Calculated properties

formula & symmetry & case & theory & remark & result \\
\hline
hexagonal Fe$_6$BGe$_2$ & P-62m, No. 189 & $\mathrm{Fe_{Ge}}^{×}$ defect, 27-atom cell & vdW-DF-cx & - & DOS near E$_F$ (about ±0.4 eV) 0.801 states/eV per atom; spin polarization near E$_F$ -29.14 %; total spin moment m$_s$ of the cell 38.66 Bohr magnetons; largest on-site spin moment 2.305 Bohr magnetons \\
Cs2TeI4 & I4/mmm & - & DD-r2SCANH & - & calculated width of the largest electronic gap close to E$_F$ 3.481 eV; calculated HOMO-LUMO gap 3.481 eV \\
monoclinic CaIrNi & C2/m, No. 12 & $\mathrm{V_{Ca}}^{×}$ defect, 36-atom cell, from the pure elements & r2SCAN meta-GGA & - & E$_{form}$ 2.6 eV \\
hexagonal Ag$_3$Te & P6$_3$/mmc, No. 194 & (0001)-oriented surface, 9.5 Å film & HISS & doubtful: it includes the strain energy of another functional's geometry & γ$_{surf}$ 0.5 J/m^2 \\
tetragonal Ta$_3$Ni$_2$ & I4/mmm, No. 139 & (110)-oriented surface, 6.7 Å film & HSEsol & - & WF 4.6 eV \\
Nb2CoNi3 & P63/mmc & (10-10) surface, 12.3 Å film & DFT (PBEsol) & - & γ$_{surf}$ 2.7 J/m^2 \\
post-perovskite magnesium metasilicate & - & $\mathrm{Nb_{Si}}$ defect, 1 in 12 & DFT (PBEsol) & - & total spin moment m$_s$ of the cell 1 Bohr magnetons \\
tetragonal CrPt & P4/mmm, No. 123 & - & HSE06 hybrid DFT & not the ground state & magnetization M 1.6 μB per atom \\
tetragonal TiAg$_2$Al$_9$ & P4/mmm, No. 123 & $\mathrm{Au_{Ag}}$ defect, 1 in 8 & optB88-vdW & - & DOS near E$_F$ (about ±0.4 eV) 0.408 states/eV per atom \\
TiRh3 & Pm-3m & Pb substituting for Ti, 1 in 8 & HSE12s & - & DOS near E$_F$ (about ±0.4 eV) 0.549 states/eV per atom \\
rhombohedral Ag$_2$Cu$_4$Al & R3m, No. 160 & (11-20)-oriented surface, 5.5 Å film & r2SCAN+D3(BJ)-ATM & - & calculated bandgap energy 0.0 eV \\
tetragonal MgRh$_2$NiN & P4/mmm, No. 123 & $\mathrm{V_{Ni}}^{×}$ defect, 30-atom cell & DFT (PBEsol) & - & DOS near E$_F$ (about ±0.4 eV) 0.685 states/eV per atom \\